DFT results

compound & space group & functional & E_form [eV/atom] \\
\hline
TiAl2 & Pnma & r2SCAN & -0.44 \\
Ba6Ga2O10 & I4/m, No. 87 & r2SCAN & -2.55 \\